Computed values

Crystal; Space group; Theory; Result
Ge2BiSbTe5; Cm; MACE-MPA-0 (machine-learned potential); min. optical phonon freq. at Γ (imag. as negative) -73.67 cm⁻¹
AgCoAs4; P21/c; DFT (PBEsol); min. optical phonon freq. at Γ (imag. as negative) 70.27 cm⁻¹
TiNb2C3; Immm; PET-OMat-S (machine-learned potential); min. optical phonon freq. at Γ (imag. as negative) 168.2 cm⁻¹
AlBa2As; Amm2; SevenNet-l3i5 (machine-learned potential); min. optical phonon freq. at Γ (imag. as negative) 58.41 cm⁻¹
Hf2N2S; P63/mmc; DFT (PBEsol); "min. optical phonon freq. at Γ (imag. as negative) 53.46 cm⁻¹; mean high-frequency relative permittivity 8.878; isotropically averaged refractive index n(λ → ∞) 2.979"
ZnCuSe2; R3m; MACE-MPA-0 (machine-learned potential); min. optical phonon freq. at Γ (imag. as negative) 51.15 cm⁻¹
GaCuI4; C2/m; PET-OMat-S+D3(BJ) (machine-learned potential); min. optical phonon freq. at Γ (imag. as negative) 34.06 cm⁻¹
LuYLa2O6; Cm; MACE-MPA-0 (machine-learned potential); min. optical phonon freq. at Γ (imag. as negative) 64.75 cm⁻¹
FePtNi; P3m1; SevenNet-l3i5 (machine-learned potential); min. optical phonon freq. at Γ (imag. as negative) 47.34 cm⁻¹
Cr7W6; R-3m; PET-OMat-S (machine-learned potential); min. optical phonon freq. at Γ (imag. as negative) 62.81 cm⁻¹
Al5Ni4Co; P4/m; EAM (force field); min. optical phonon freq. at Γ (imag. as negative) 131.0 cm⁻¹
GeSb2Se2Te2; R-3m; DFT-LDA; min. optical phonon freq. at Γ (imag. as negative) 32.13 cm⁻¹
WMoO4; Cm; r2SCAN+D3(BJ); min. optical phonon freq. at Γ (imag. as negative) 198.8 cm⁻¹
W2NbTaO8; Cmm2; DFT (PBEsol); min. optical phonon freq. at Γ (imag. as negative) 112.3 cm⁻¹
AgAl5; C2/m; EAM (force field); min. optical phonon freq. at Γ (imag. as negative) 78.23 cm⁻¹
Bi2GaIn; P3m1; MACE-MPA-0 (machine-learned potential); min. optical phonon freq. at Γ (imag. as negative) 28.77 cm⁻¹
Ti2Pt2AlAs; Pmn21; PET-OMAD-S (machine-learned potential); min. optical phonon freq. at Γ (imag. as negative) 63.29 cm⁻¹
Hf2SSe3; C2/m; PET-OMat-S+D3(BJ) (machine-learned potential); min. optical phonon freq. at Γ (imag. as negative) 46.40 cm⁻¹
Nb3CN2; Immm; PET-MAD-S 1.6 (machine-learned potential); min. optical phonon freq. at Γ (imag. as negative) -64.87 cm⁻¹
Ta2HfSi6; C222; SevenNet-0 (machine-learned potential); min. optical phonon freq. at Γ (imag. as negative) 78.45 cm⁻¹
Ni2GeSi; Pmm2; DFT (PBEsol); min. optical phonon freq. at Γ (imag. as negative) 146.6 cm⁻¹
SnInPt; Pmmn; DFT (PBEsol); min. optical phonon freq. at Γ (imag. as negative) 43.93 cm⁻¹
Ga5P2As3; Imm2; DFT (PBEsol); min. optical phonon freq. at Γ (imag. as negative) 66.13 cm⁻¹
Co3ZnSi5; P3m1; SevenNet-0 (machine-learned potential); min. optical phonon freq. at Γ (imag. as negative) 47.13 cm⁻¹
TiMoGe2Si2; F222; SevenNet-0 (machine-learned potential); min. optical phonon freq. at Γ (imag. as negative) 90.00 cm⁻¹
Al4CuAu; I422; PET-OMat-S (machine-learned potential); min. optical phonon freq. at Γ (imag. as negative) 69.50 cm⁻¹
MgSnN2; P3m1; PET-OMAD-S (machine-learned potential); min. optical phonon freq. at Γ (imag. as negative) 128.5 cm⁻¹
Zn2HgMg2Te5; R3m; DFT (PBE); min. optical phonon freq. at Γ (imag. as negative) 19.51 cm⁻¹
CrAu3; Pm-3m; SevenNet-0 (machine-learned potential); min. optical phonon freq. at Γ (imag. as negative) 32.56 cm⁻¹
Ta2AsP; P-6m2; SevenNet-l3i5 (machine-learned potential); min. optical phonon freq. at Γ (imag. as negative) 122.3 cm⁻¹
IrNi2Cu; Pmmm; PET-OMat-S (machine-learned potential); min. optical phonon freq. at Γ (imag. as negative) 113.5 cm⁻¹
MoW3Si8; Cmmm; DFT (PBEsol); min. optical phonon freq. at Γ (imag. as negative) 118.9 cm⁻¹